Calculated properties

According to HISS, substitutional S on the I site in a sheet of CdI2 (cadmium diiodide) (1-in-24 replacement) has a calculated widest gap near the Fermi level of 2.063 eV, a calculated gap between filled and empty levels of 1.729 eV, a net spin moment of the cell of 1 μB and a largest spin moment on one atom of 0.690 μB.
According to HISS, substitutional W on the Hf site (14-fold site) in Hf4NiGe4 (No. 12) (1-in-12 replacement) has a density of states within about 0.4 eV of the Fermi level of 0.310 states/eV per atom.